Calculated properties

formula; space group; system; method; result
MgCa2AsSb; Cmc21, No. 36; (100) face, 4.4 Å thick film; r2SCAN meta-GGA; ionization potential 3.6 eV
NbIr5Ga4; P4/mmm; (110) surface, 4.2 Å film; HSE06 hybrid DFT; work function 4.8 eV